First-principles data

## rhombohedral PbMgS2 (R3m)
DFT-PBEsol results
E_f: -0.81 eV atom⁻¹

## rhombohedral PtPdSe2 (R3m)
DFT (LDA) results
E_f: -0.27 eV atom⁻¹

## monoclinic AlIn5As6 (Cm)
r2SCAN+D4 results
remark: doubtful: it includes the strain energy of another functional's geometry
E_f: -0.41 eV atom⁻¹

## Ta3Si3CGe5 (P3m1)
DFT (LDA) results
E_f: 0.41 eV atom⁻¹

## tetragonal PtRuNb2 (P4/mmm)
r2SCAN+rVV10 results
remark: doubtful: it includes the strain energy of another functional's geometry
E_f: -0.44 eV atom⁻¹

## orthorhombic SnTiBa2O6 (Amm2)
DFT-PBEsol results
E_f: -2.77 eV atom⁻¹

## trigonal YScO3 (P3m1)
DFT-PBE results
E_f: -3.46 eV atom⁻¹

## rhombohedral In2HgBa2O6 (R-3m)
DFT-PBEsol results
E_f: -1.45 eV atom⁻¹